In2O3 in the amorphous state, In atom (bonded to 5 O; 3.31 Å from the defect) at interstitial H (charge -1; as H on metal; nearest metals In at 1.9 Å, In at 2.0 Å, In at 2.9 Å, In at 3.3 Å and In at 3.4 Å) by DFT-r2SCAN (remark: not checked against measurements; a learned potential made the glass; the structure isn't a minimum in HSE06; usually not the lowest form at this charge; without the cell's charged background, about 0.2 eV higher per unit of positive charge; with the core hole its sign may differ) -> initial-state In 1s binding-energy shift (relative to its element's mean in the defect-free film) -0.19 eV, initial-state In 1s binding-energy shift (relative to the same atom without the defect) -0.08 eV